DFT results

formula, space group, system, theory, remark, formation energy [eV per atom]
GaBN2, Pmm2, -, DFT-LDA, doubtful: it includes the strain energy of another functional's geometry, -0.56
AgNbO3, Cmcm, -, DFT (PBEsol), -, -1.93
Al3P2As, Imm2, -, r2SCAN meta-GGA, -, -0.71
Pb3ZrSn2O9, Pmm2, -, r2SCAN meta-GGA, -, -1.95
Cd2Zn2STe3, Cm, -, PET-OMAD-S (machine-learned potential), -, -0.43
PbHgTe2, R-3m, -, optB88-vdW, -, -0.27
titanium orthosilicate, F-43m, -, LAK, doubtful: it includes the strain energy of another functional's geometry, -3.14
ScInAl2N4, P1, P1 order with 56% unlike pairs, PET-MAD-S 1.6 (machine-learned potential), -, -1.28
HfIrSi2, Pmma, -, DFT (PBEsol), doubtful: it includes the strain energy of another functional's geometry, -0.59
AuCuSn2, P3m1, -, DFT (PBEsol), -, -0.15
InGaAlP3, P3m1, -, DFT (PBEsol), -, -0.37
BiNbTe4, P-6m2, -, PET-OMat-S (machine-learned potential), doubtful: it includes the strain energy of another functional's geometry, -0.12
zinc tin nitride, R3m, -, AM05, -, 0.01
TaWMoN3, P-6m2, -, DFT (PBEsol), -, -0.69
K2TaSbO6, Fm-3m, -, DFT (PBE), -, -2.11
Y4InN5, R-3m, -, DFT (PBE), doubtful: it includes the strain energy of another functional's geometry, -1.55